First-principles data

1. GeH3I + HI → GeH2I2 + H2 (gas-phase protonolysis): transition-state theory with Eckart tunneling on PW6B95-D3(BJ)//ωB97X-D3(BJ) (remark: the same calculation in ωB97M-V missed its lab check on rates) log10(k∞/cm³ molecule⁻¹ s⁻¹) at 100 °C -32.5, log10(k∞/cm³ molecule⁻¹ s⁻¹) at 200 °C -28.3, log10(k∞/cm³ molecule⁻¹ s⁻¹) at 300 °C -25.6, log10(k∞/cm³ molecule⁻¹ s⁻¹) at 400 °C -23.6
2. gas-phase ligand exchange SiH3N(CH3)2 + Si(CH3)3(N(CH3)2) → SiH2(N(CH3)2)2 + SiH(CH3)3: transition-state theory with Eckart tunneling on ωB97M-V//ωB97X-D3(BJ) (remark: not checked against measurements; part of the path wasn't followed, so the barrier may be higher) log10(k∞/cm³ molecule⁻¹ s⁻¹) at 100 °C -32.2, log10(k∞/cm³ molecule⁻¹ s⁻¹) at 200 °C -29.0, log10(k∞/cm³ molecule⁻¹ s⁻¹) at 300 °C -26.9, log10(k∞/cm³ molecule⁻¹ s⁻¹) at 400 °C -25.5
3. GeCl3OCH3 + CH3OH → GeCl2(OCH3)2 + HCl (gas-phase protonolysis): transition-state theory with Eckart tunneling on PBE0-D3(BJ)//ωB97X-D3(BJ) (remark: the same calculation in ωB97M-V missed its lab check on rates) log10(k∞/cm³ molecule⁻¹ s⁻¹) at 100 °C -23.3, log10(k∞/cm³ molecule⁻¹ s⁻¹) at 200 °C -21.6, log10(k∞/cm³ molecule⁻¹ s⁻¹) at 300 °C -20.4, log10(k∞/cm³ molecule⁻¹ s⁻¹) at 400 °C -19.6
4. the gas-phase protolysis AlF2I + HI → AlFI2 + HF: transition-state theory with Eckart tunneling on r2SCAN-D4//ωB97X-D3(BJ) (remark: the same calculation in ωB97M-V missed its lab check on rates) log10(k∞/cm³ molecule⁻¹ s⁻¹) at 100 °C -15.0, log10(k∞/cm³ molecule⁻¹ s⁻¹) at 200 °C -13.8, log10(k∞/cm³ molecule⁻¹ s⁻¹) at 300 °C -13.0, log10(k∞/cm³ molecule⁻¹ s⁻¹) at 400 °C -12.6
5. the gas-phase oxidative addition Mo(C6H6)(CO)2 + H2O → MoH(C6H6)(OH)(CO)2: transition-state theory with Eckart tunneling on PBE0-D3(BJ)//ωB97X-D3(BJ) (remark: the same calculation in ωB97M-V missed its lab check on rates; may be far slower at low pressure) log10(k∞/cm³ molecule⁻¹ s⁻¹) at 100 °C -17.3, log10(k∞/cm³ molecule⁻¹ s⁻¹) at 200 °C -16.5, log10(k∞/cm³ molecule⁻¹ s⁻¹) at 300 °C -15.9, log10(k∞/cm³ molecule⁻¹ s⁻¹) at 400 °C -15.4
6. the gas-phase silylation GeH4 + SiHCl3 → GeH3SiCl3 + H2: transition-state theory with Eckart tunneling on ωB97M-V//ωB97X-D3(BJ) (remark: not checked against measurements) log10(k∞/cm³ molecule⁻¹ s⁻¹) at 100 °C -52.3, log10(k∞/cm³ molecule⁻¹ s⁻¹) at 200 °C -44.1, log10(k∞/cm³ molecule⁻¹ s⁻¹) at 300 °C -38.8, log10(k∞/cm³ molecule⁻¹ s⁻¹) at 400 °C -34.9
7. the gas-phase ligand exchange InCl3 + BBr3 → InBrCl2 + BBr2Cl: transition-state theory with Eckart tunneling on ωB97M-V//ωB97X-D3(BJ) (remark: not checked against measurements; overstated, as the saddle lies below the reactants) log10(k∞/cm³ molecule⁻¹ s⁻¹) at 100 °C -11.9, log10(k∞/cm³ molecule⁻¹ s⁻¹) at 200 °C -12.5, log10(k∞/cm³ molecule⁻¹ s⁻¹) at 300 °C -12.9, log10(k∞/cm³ molecule⁻¹ s⁻¹) at 400 °C -13.2
8. gas-phase reaction CH3C(O)OH + SiCl(OSiH3)3 → HCl + Si(OSiH3)3(OC(O)(CH3)), second reactant: a molecular model of a chloride; surface modeled: silica: transition-state theory with Eckart tunneling on r2SCAN-D4//ωB97X-D3(BJ) (remark: not checked against measurements) log10(k∞/cm³ molecule⁻¹ s⁻¹) at 100 °C -25.3, log10(k∞/cm³ molecule⁻¹ s⁻¹) at 200 °C -23.4, log10(k∞/cm³ molecule⁻¹ s⁻¹) at 300 °C -22.1, log10(k∞/cm³ molecule⁻¹ s⁻¹) at 400 °C -21.1
9. Mo(OH)2Cl2 + H2O → Mo(OH)3Cl + HCl (gas-phase protonolysis): transition-state theory with Eckart tunneling on PW6B95-D3(BJ)//ωB97X-D3(BJ) (remark: the same calculation in ωB97M-V missed its lab check on rates; overstated, as the saddle lies below the reactants) log10(k∞/cm³ molecule⁻¹ s⁻¹) at 100 °C -14.7, log10(k∞/cm³ molecule⁻¹ s⁻¹) at 200 °C -14.2, log10(k∞/cm³ molecule⁻¹ s⁻¹) at 300 °C -14.1, log10(k∞/cm³ molecule⁻¹ s⁻¹) at 400 °C -14.0
10. gas-phase addition RuO4 + SiCl(CH3)3 → RuO3(Si(CH3)3(O))Cl: transition-state theory with Eckart tunneling on ωB97M-V//ωB97X-D3(BJ) (remark: not checked against measurements; may be far slower at low pressure) log10(k∞/cm³ molecule⁻¹ s⁻¹) at 100 °C -34.5, log10(k∞/cm³ molecule⁻¹ s⁻¹) at 200 °C -30.3, log10(k∞/cm³ molecule⁻¹ s⁻¹) at 300 °C -27.4, log10(k∞/cm³ molecule⁻¹ s⁻¹) at 400 °C -25.4
11. gas-phase abstraction Pt(MeCp)(CH3)3 + CF3 → Pt(cyclo[C(CH2)CHCHCHCH])(CH3)3 + CHF3: transition-state theory with Eckart tunneling on ωB97M-V//ωB97X-D3(BJ) (remark: not checked against measurements) log10(k∞/cm³ molecule⁻¹ s⁻¹) at 100 °C -17.5, log10(k∞/cm³ molecule⁻¹ s⁻¹) at 200 °C -17.0, log10(k∞/cm³ molecule⁻¹ s⁻¹) at 300 °C -16.5, log10(k∞/cm³ molecule⁻¹ s⁻¹) at 400 °C -16.2
12. the gas-phase insertion MoO2Br2 + SiHCl → MoO2(SiHBrCl)Br: transition-state theory with Eckart tunneling on ωB97M-V//ωB97X-D3(BJ) (remark: this method missed its lab check on rates; in ωB97M-V at 300 °C it's limited by collisions, so only an upper bound; overstated, as the saddle lies below the reactants; may be far slower at low pressure) log10(k∞/cm³ molecule⁻¹ s⁻¹) at 100 °C -9.5, log10(k∞/cm³ molecule⁻¹ s⁻¹) at 200 °C -9.5, log10(k∞/cm³ molecule⁻¹ s⁻¹) at 300 °C -9.4, log10(k∞/cm³ molecule⁻¹ s⁻¹) at 400 °C -9.4
13. the gas-phase protolysis Ti(CH3)Cl3 + H2O2 → Ti(OOH)Cl3 + CH4: transition-state theory with Eckart tunneling on CCSD(T)//ωB97X-D3(BJ) (remark: the same calculation in ωB97M-V missed its lab check on rates; its basis overbinds saddles with such heavy atoms, so the barrier is probably too low) log10(k∞/cm³ molecule⁻¹ s⁻¹) at 100 °C -18.9, log10(k∞/cm³ molecule⁻¹ s⁻¹) at 200 °C -18.1, log10(k∞/cm³ molecule⁻¹ s⁻¹) at 300 °C -17.6, log10(k∞/cm³ molecule⁻¹ s⁻¹) at 400 °C -17.2
14. gas-phase protolysis of cobalt acetylacetonate, Co(acac)2, by HI to give Co(acac)I + Hacac (enol), Hacac: acetylacetone (enol), acac: acetylacetonate: transition-state theory with Eckart tunneling on r2SCAN-D4//ωB97X-D3(BJ) (remark: the same calculation in ωB97M-V missed its lab check on rates; overstated, as the saddle lies below the reactants) log10(k∞/cm³ molecule⁻¹ s⁻¹) at 100 °C -11.8, log10(k∞/cm³ molecule⁻¹ s⁻¹) at 200 °C -12.1, log10(k∞/cm³ molecule⁻¹ s⁻¹) at 300 °C -12.3, log10(k∞/cm³ molecule⁻¹ s⁻¹) at 400 °C -12.4
15. the gas-phase protolysis WBr5 + (CH3)2NNH2 → W(CH3N(CH3)NH)Br4 + HBr: transition-state theory with Eckart tunneling on PW6B95-D3(BJ)//ωB97X-D3(BJ) (remark: the same calculation in ωB97M-V missed its lab check on rates; overstated, as the saddle lies below the reactants; strong spin-orbit coupling is left out) log10(k∞/cm³ molecule⁻¹ s⁻¹) at 100 °C -13.0, log10(k∞/cm³ molecule⁻¹ s⁻¹) at 200 °C -13.7, log10(k∞/cm³ molecule⁻¹ s⁻¹) at 300 °C -14.1, log10(k∞/cm³ molecule⁻¹ s⁻¹) at 400 °C -14.3
16. the gas-phase protolysis Ti(CH3)Cl3 + N2H4 → Ti(NH2NH)Cl3 + CH4: transition-state theory with Eckart tunneling on ωB97M-V//ωB97X-D3(BJ) (remark: this method missed its lab check on rates) log10(k∞/cm³ molecule⁻¹ s⁻¹) at 100 °C -19.2, log10(k∞/cm³ molecule⁻¹ s⁻¹) at 200 °C -18.4, log10(k∞/cm³ molecule⁻¹ s⁻¹) at 300 °C -17.8, log10(k∞/cm³ molecule⁻¹ s⁻¹) at 400 °C -17.4
17. CuI + CH3CH2I → Cu(C2H5)I2 (gas phase, oxidative addition): transition-state theory with Eckart tunneling on PW6B95-D3(BJ)//ωB97X-D3(BJ) (remark: the same calculation in ωB97M-V missed its lab check on rates; needs a change of spin, so may be far slower; may be far slower at low pressure; a path in another spin may be far faster; backside and radical paths weren't searched) log10 of the HPL rate coefficient (cm³ molecule⁻¹ s⁻¹) on the triplet PES at 100 °C -36.9, log10 of the HPL rate coefficient (cm³ molecule⁻¹ s⁻¹) on the triplet PES at 200 °C -31.8, log10 of the HPL rate coefficient (cm³ molecule⁻¹ s⁻¹) on the triplet PES at 300 °C -28.5, log10 of the HPL rate coefficient (cm³ molecule⁻¹ s⁻¹) on the triplet PES at 400 °C -26.2
18. metathesis reaction BBr3 + SiCl4 → BBr2Cl + SiBrCl3 in the gas phase: transition-state theory with Eckart tunneling on r2SCAN-D4//ωB97X-D3(BJ) (remark: not checked against measurements) log10(k∞/cm³ molecule⁻¹ s⁻¹) at 100 °C -34.0, log10(k∞/cm³ molecule⁻¹ s⁻¹) at 200 °C -29.9, log10(k∞/cm³ molecule⁻¹ s⁻¹) at 300 °C -27.3, log10(k∞/cm³ molecule⁻¹ s⁻¹) at 400 °C -25.4
19. gas-phase reaction Hf(N(CH3)2)3Cp + SiH(NH2)3 → HfH(N(CH3)2)3 + Si(NH2)3(cyclo[CHCHCHCHCH]), second reactant: a molecular model of a hydride on nitride; surface modeled: silicon nitride: transition-state theory with Eckart tunneling on r2SCAN-D4//ωB97X-D3(BJ) (remark: not checked against measurements; another of the model's groups binds in the highest saddle, which may lie too low) log10(k∞/cm³ molecule⁻¹ s⁻¹) at 100 °C -34.1, log10(k∞/cm³ molecule⁻¹ s⁻¹) at 200 °C -30.6, log10(k∞/cm³ molecule⁻¹ s⁻¹) at 300 °C -28.2, log10(k∞/cm³ molecule⁻¹ s⁻¹) at 400 °C -26.5
20. metathesis reaction ZrHF3 + SiH4 → ZrH2F2 + SiH3F in the gas phase: transition-state theory with Eckart tunneling on ωB97M-V//ωB97X-D3(BJ) (remark: not checked against measurements) log10(k∞/cm³ molecule⁻¹ s⁻¹) at 100 °C -27.2, log10(k∞/cm³ molecule⁻¹ s⁻¹) at 200 °C -24.3, log10(k∞/cm³ molecule⁻¹ s⁻¹) at 300 °C -22.3, log10(k∞/cm³ molecule⁻¹ s⁻¹) at 400 °C -21.0
21. reaction of Ir(C5H7O2)(cod) with BCl3 in the gas phase to give Ir(cod)Cl and BCl2OC(CH3)(CHC(CH3)(O)), acac: acetylacetonate, cod: 1,5-cyclooctadiene: transition-state theory with Eckart tunneling on ωB97M-V//ωB97X-D3(BJ) (remark: not checked against measurements; overstated, as the saddle lies below the reactants) log10(k∞/cm³ molecule⁻¹ s⁻¹) at 100 °C -14.7, log10(k∞/cm³ molecule⁻¹ s⁻¹) at 200 °C -14.9, log10(k∞/cm³ molecule⁻¹ s⁻¹) at 300 °C -14.9, log10(k∞/cm³ molecule⁻¹ s⁻¹) at 400 °C -15.0
22. metathesis reaction RuCl4 + GeH4 → RuHCl3 + GeH3Cl in the gas phase: transition-state theory with Eckart tunneling on ωB97M-V//ωB97X-D3(BJ) (remark: not checked against measurements; a ground state's spin is unsure; spin-contaminated) log10(k∞/cm³ molecule⁻¹ s⁻¹) at 100 °C -22.8, log10(k∞/cm³ molecule⁻¹ s⁻¹) at 200 °C -20.7, log10(k∞/cm³ molecule⁻¹ s⁻¹) at 300 °C -19.2, log10(k∞/cm³ molecule⁻¹ s⁻¹) at 400 °C -18.2
23. the gas-phase ligand exchange RhCl(PF3)2 + SiH2I2 → RhI(PF3)2 + SiH2ClI: transition-state theory with Eckart tunneling on ωB97M-V//ωB97X-D3(BJ) (remark: not checked against measurements; overstated, as the saddle lies below the reactants) log10(k∞/cm³ molecule⁻¹ s⁻¹) at 100 °C -9.8, log10(k∞/cm³ molecule⁻¹ s⁻¹) at 200 °C -10.4, log10(k∞/cm³ molecule⁻¹ s⁻¹) at 300 °C -11.3, log10(k∞/cm³ molecule⁻¹ s⁻¹) at 400 °C -12.0
24. GeH4 + CH3CH2OH → GeH3OCH2CH3 + H2 (gas-phase protonolysis): transition-state theory with Eckart tunneling on r2SCAN-D4//ωB97X-D3(BJ) (remark: the same calculation in ωB97M-V missed its lab check on rates) log10(k∞/cm³ molecule⁻¹ s⁻¹) at 100 °C -35.0, log10(k∞/cm³ molecule⁻¹ s⁻¹) at 200 °C -30.4, log10(k∞/cm³ molecule⁻¹ s⁻¹) at 300 °C -27.4, log10(k∞/cm³ molecule⁻¹ s⁻¹) at 400 °C -25.2